At the DFT-r2SCAN level, ordered Ba0.25Sr0.75Al2 (R3m, no. 160) shows an interband imaginary permittivity ε″ at 0.5 eV of 80, an interband imaginary permittivity ε″ at 0.75 eV of 49, an interband imaginary permittivity ε″ at 1 eV of 28, an interband imaginary permittivity ε″ at 1.25 eV of 21, an interband imaginary permittivity ε″ at 1.5 eV of 30 and an interband imaginary permittivity ε″ at 2 eV of 16. According to DFT-r2SCAN, Al8Cu4Hf (I4/mmm, no. 139) has an interband imaginary permittivity ε″ at 0.5 eV of 105, an interband imaginary permittivity ε″ at 0.75 eV of 82, an interband imaginary permittivity ε″ at 1 eV of 59, an interband imaginary permittivity ε″ at 1.25 eV of 50, an interband imaginary permittivity ε″ at 1.5 eV of 39 and an interband imaginary permittivity ε″ at 2 eV of 29. According to DFT-r2SCAN, GaTa2 (I4/mcm, no. 140) has an interband imaginary permittivity ε″ at 3 eV of 19 and an interband imaginary permittivity ε″ at 5 eV of 10. According to DFT-r2SCAN, OsTh2Zn (P21/m, no. 11) has an interband imaginary permittivity ε″ at 0.5 eV of 97, an interband imaginary permittivity ε″ at 0.75 eV of 72, an interband imaginary permittivity ε″ at 1 eV of 49, an interband imaginary permittivity ε″ at 1.25 eV of 35, an interband imaginary permittivity ε″ at 1.5 eV of 28 and an interband imaginary permittivity ε″ at 2 eV of 20. At the DFT-r2SCAN level, As2LaPd (Cmcm, no. 63) shows an interband imaginary permittivity ε″ at 3 eV of 11 and an interband imaginary permittivity ε″ at 5 eV of 8.0. According to DFT-r2SCAN, BTaW (Cmcm, no. 63) has an interband imaginary permittivity ε″ at 0.5 eV of 48, an interband imaginary permittivity ε″ at 0.75 eV of 45, an interband imaginary permittivity ε″ at 1 eV of 37, an interband imaginary permittivity ε″ at 1.25 eV of 29, an interband imaginary permittivity ε″ at 1.5 eV of 25 and an interband imaginary permittivity ε″ at 2 eV of 23. At the DFT-r2SCAN level, MnRh3In2 (P-3m1) shows an interband imaginary permittivity ε″ at 3 eV of 12 and an interband imaginary permittivity ε″ at 5 eV of 7.6. According to DFT-r2SCAN, IrNTi3 (Pm-3m, no. 221) has an interband imaginary permittivity ε″ at 0.5 eV of 32, an interband imaginary permittivity ε″ at 0.75 eV of 34, an interband imaginary permittivity ε″ at 1 eV of 30, an interband imaginary permittivity ε″ at 1.25 eV of 26, an interband imaginary permittivity ε″ at 1.5 eV of 21 and an interband imaginary permittivity ε″ at 2 eV of 20.